{"formula": "PbSiGe2", "sg": "Pmm2", "case": "ε_[100] = +3%, uniaxial", "xc": "rev-vdW-DF2", "E(ε) − E(0) [meV per atom]": 5.046, "uniaxial normal stress (compression negative) [GPa]": 1.912}